Calculated properties

V$_{2}$MoRu(110) surface (Fm-3m), 4.2 Å film
functional: r2SCAN
DOS near E$_{F}$ (about ±0.2 eV): 0.991 states/eV per atom

BeGeAs$_{2}$ (P3m1), neutral As$_{\mathrm{Ge}}$ defect, 36-atom cell, from the pure elements
functional: PET-OMat-S (machine-learned potential)
E$_{f}$: 0.76 eV

ordered ZnS$_{0.5}$Se$_{0.5}$ (P-4m2), neutral V$_{\mathrm{Zn}}$ defect, under -0.8% of biaxial strain in the (001) plane, 32-atom cell, from the pure elements
functional: MACE-MPA-0 (machine-learned potential)
E$_{f}$: 2.62 eV

Al$_{2}$BN$_{3}$, neutral V$_{\mathrm{Al}}$ defect in a sheet, 24-atom cell
functional: PBE
computed largest energy gap near the Fermi level: 2.182 eV
computed gap between the highest occupied and lowest unoccupied levels: 0.428 eV

Li$_{4}$C$_{2}$PN$_{3}$(110) surface (Amm2), 8.0 Å film
functional: PBE
remark: doubtful: it includes the strain energy of another functional's geometry
surface energy: 0.10 J/m2

ordered W$_{0.5}$Mo$_{0.5}$Si(10-10) surface (P-3m1), 8.1 Å film
functional: PBEsol
mean nearest-neighbor separation: 2.456 Å
vertical distance between the film's topmost and bottommost nuclei: 7.045 Å
minimum nearest-neighbour distance: 2.424 Å

Y2TeO6 (R-3), (10-11) surface, 19.5 Å film
functional: PBEsol
surface energy: 0.77 J/m2

niobium monoxide (NbO) (Pm-3m), neutral V$_{\mathrm{Nb}}$ defect, 24-atom cell
functional: PBEsol
DOS near E$_{F}$ (about ±0.4 eV): 0.376 states/eV per atom

Ga3Al2Sb5 (Cm), Cd substituting for Ga (site 2 of 3), 1 in 9
functional: vdW-DF-C09
computed gap between the highest occupied and lowest unoccupied levels: 0.000 eV

thorium dodecaboride (ThB$_{12}$) (Fm-3m), (001) facet, 3.8 Å film
functional: PBEsol
surface energy: 3.57 J/m2

geikielite (MgTiO3) (R-3)
functional: GW (G0W0 from PBEsol)
computed bandgap energy: 5.76 eV
lab value: band gap 3.7 eV (geikielite)

GaAlN2 (Cm), (010) surface, 7.9 Å film
functional: PBE
computed bandgap energy: 2.10 eV

MgAl(001) surface (P2/m), 22.7 Å film
functional: EAM (force field)
surface energy: 0.64 J/m2

ordered In$_{0.75}$Ga$_{0.25}$P(010) surface (Cm), 10.2 Å film
functional: HSE06@PBE
IP: 5.70 eV

NbPSe(100) surface (Immm), 6.9 Å film
functional: PBEsol
DOS near E$_{F}$ (about ±0.2 eV): 0.606 states/eV per atom

SnSi3O8 (Cmmm), neutral O vacancy (next to 2 Si and 1 Sn), 24-atom cell, from the pure elements
functional: PBE+D3
remark: doubtful: it includes the strain energy of another functional's geometry
E$_{f}$: 4.42 eV